First-principles data

## (110) NiF2 surface, reaction Ni* + F* + C2H6(g) → Ni(C2H5)* + HF(g) at a top Ni atom (originally bonded to 5 F), 1.20 nm² cell
HSE06-D3(BJ)//r2SCAN+rVV10 results
remark: not checked against measurements
ligand uptake energy (negative = exothermic): 2.49 eV

## elementary step HCHO* + * → HCO* + H* on Ir(100)
rev-vdW-DF2 results
remark: not checked against measurements
reaction energy with each species adsorbed separately: -0.76 eV